{"compound": "amorphous Al2O3 with 7.2 OH per 100 Å² of surface", "system": "bis(ethylbenzene)molybdenum adsorbed on a full inhibitor layer of (dimethylamino)trimethylsilane (bound by SiMe3(NMe2) + H* → SiC3H9* + C2H7N; 2.7 per nm²), less one molecule per cell,, slab cell with a surface area of 1.11 nm²", "method": "transition-state theory on HSE06-D3(BJ)//r2SCAN+rVV10", "remark": "not checked against measurements; crowded by its periodic images; one patch of a glass that a learned potential made; the slab has a lower form; with estimated vibrations", "molecular desorption activation energy from the local Arrhenius slope at 250 °C [eV]": 0.94, "log10 of the rate coefficient for molecular desorption in s⁻¹ at 150 °C": 7.2, "log10 of the rate coefficient for molecular desorption in s⁻¹ at 250 °C": 9.4, "log10 of the rate coefficient for molecular desorption in s⁻¹ at 350 °C": 10.8}
{"compound": "amorphous SiO2 with 4.1 OH per 100 Å² of surface", "system": "tetraisopropoxohafnium adsorbed on a full inhibitor layer of bis(dimethylamino)dimethylsilane (bound by SiMe2(NMe2)2 + H* → SiC4H12N* + C2H7N; 2.1 per nm²), slab cell with a surface area of 1.45 nm²", "method": "transition-state theory on optB88-vdW//r2SCAN+rVV10", "remark": "not checked against measurements; one patch of a glass that a learned potential made; the slab has a lower form; with estimated vibrations", "molecular desorption activation energy from the local Arrhenius slope at 250 °C [eV]": 1.23, "log10 of the rate coefficient for molecular desorption in s⁻¹ at 150 °C": 7.2, "log10 of the rate coefficient for molecular desorption in s⁻¹ at 250 °C": 10.0, "log10 of the rate coefficient for molecular desorption in s⁻¹ at 350 °C": 11.9}
{"compound": "bare Ru(0001)", "system": "(ethylcyclopentadienyl)(pyrrolyl)ruthenium adsorbed, 1.01 nm² cell", "method": "transition-state theory on optB88-vdW//r2SCAN+rVV10", "remark": "not checked against measurements; crowded by its periodic images; the adsorbed molecule has a nearly broken bond", "molecular desorption activation energy from the local Arrhenius slope at 250 °C [eV]": 3.86, "log10 of the rate coefficient for molecular desorption in s⁻¹ at 150 °C": -27.4, "log10 of the rate coefficient for molecular desorption in s⁻¹ at 250 °C": -18.6, "log10 of the rate coefficient for molecular desorption in s⁻¹ at 350 °C": -12.6, "log10 of the rate coefficient for molecular desorption in s⁻¹ at 450 °C": -8.3}
{"compound": "amorphous Si3N4 with 4.3 NH2 and 4.3 NH per nm²", "system": "MoCl5 adsorbed on a full inhibitor layer of hexafluoroacetylacetone (enol) (bound by Hhfac + NH2* → C5HO2F6* + NH3; 1.7 per nm²), less one molecule per cell,, 1.16 nm² cell", "method": "transition-state theory on r2SCAN+rVV10", "remark": "not checked against measurements; one patch of a glass that a learned potential made; the slab has a lower form; with estimated vibrations", "molecular desorption activation energy from the local Arrhenius slope at 400 °C [eV]": 1.25, "lg(A/s⁻¹) for desorption of the undissociated molecule, T = 400 °C": 18.0, "log10 of the rate coefficient for molecular desorption in s⁻¹ at 250 °C": 5.9, "log10 of the rate coefficient for molecular desorption in s⁻¹ at 400 °C": 8.6, "log10 of the rate coefficient for molecular desorption in s⁻¹ at 550 °C": 10.3}
{"compound": "amorphous HfO2 with 6.7 OH per 100 Å² of surface", "system": "bis(cyclopentadienyl)dimethylhafnium adsorbed on a full inhibitor layer of (dimethylamino)trimethylsilane (bound by SiMe3(NMe2) + H* → SiC3H9* + C2H7N; 2.5 per nm²), slab cell with a surface area of 1.19 nm²", "method": "transition-state theory on optB88-vdW//r2SCAN+rVV10", "remark": "not checked against measurements; one patch of a glass that a learned potential made; with estimated vibrations", "molecular desorption activation energy from the local Arrhenius slope at 250 °C [eV]": 0.90, "log10 of the rate coefficient for molecular desorption in s⁻¹ at 150 °C": 7.0, "log10 of the rate coefficient for molecular desorption in s⁻¹ at 250 °C": 9.1, "log10 of the rate coefficient for molecular desorption in s⁻¹ at 350 °C": 10.5}
{"compound": "clean W(110) surface", "system": "(tert-butylimido)tris(dimethylamido)tantalum adsorbed on a full inhibitor layer of (dimethylamino)trimethylsilane (bound by SiMe3(NMe2) → SiC5H14N* + ½ H2; 2.0 per nm²), less one molecule per cell,, slab cell with a surface area of 1.48 nm²", "method": "transition-state theory on r2SCAN+rVV10", "remark": "not checked against measurements; with estimated vibrations", "molecular desorption activation energy from the local Arrhenius slope at 250 °C [eV]": 2.28, "lg(A/s⁻¹) for desorption of the undissociated molecule, T = 250 °C": 23.8, "log10 of the rate coefficient for molecular desorption in s⁻¹ at 150 °C": -3.4, "log10 of the rate coefficient for molecular desorption in s⁻¹ at 250 °C": 1.8, "log10 of the rate coefficient for molecular desorption in s⁻¹ at 350 °C": 5.3}